First-principles data

r²SCAN run on beta-diniobium carbide finished: Nb d-band centre (occupied states only) = -2.48 eV
r²SCAN run on rock-salt niobium carbide (No. 225) finished: Nb d-band centre (occupied states only) = -4.68 eV